{"formula": "low-density a-InGaZnO4 (ρ = 5.24 g/cm³)", "case": "Zn atom (neighbours O at 1.88, 1.96 and 2.00 Å; nearest metal In at 3.02 Å; 2.09 Å from the defect) at an O vacancy (charge +1; the missing O was bonded to 1 In and 2 Zn; nearest metals Zn at 2.1 Å, Zn at 2.2 Å, In at 2.2 Å, Zn at 3.5 Å and In at 5.0 Å)", "xc": "r²SCAN", "remark": "a learned potential made the glass; this form is never the stable one in HSE06", "net s spin on the atom (in its PAW sphere) [electrons]": 0.006, "net p spin on the atom (in its PAW sphere) [electrons]": 0.008, "net d spin on the atom (in its PAW sphere) [electrons]": 0.013}
{"formula": "alpha-cristobalite SiO2 (101) surface carrying 4.9 × 10¹⁴ single silanols/cm²", "case": "band of the scissor of NH2 bonded to Hf (one mode per cell) at the reacting site after the step O-HfCl3* + NH3 → O-HfCl2(NH2)* + HCl (earlier: HfCl4 binds at O-H and loses Cl as HCl), 1.6 nm² cell", "xc": "GGA-PBEsol", "remark": "such values missed their lab check in r2SCAN+rVV10; the product may have lower forms", "harmonic wavenumber [cm-1]": 1467}